Within r2SCAN+rVV10, the band of the rock of CH3 bonded to N (mixed with the antisymmetric deformation of CH3 bonded to N; Si-N stretch of N bonded to two C and Si; the highest in wavenumber of 4 such; one mode per cell) at the reacting site after the step O-H* + SiMe2(NMe2)2 → O-SiMe(NMe2)2* + CH4 on low-cristobalite SiO2(101) (single-silanol coverage: 4.9 nm⁻²) (1.6 nm² per periodic cell) (remark: such values missed their lab check in r2SCAN+rVV10; the product may have lower forms) is found to have a harmonic vibrational frequency of 1326 cm⁻¹ and an ω_harm (D in place of H) of 1256 cm⁻¹.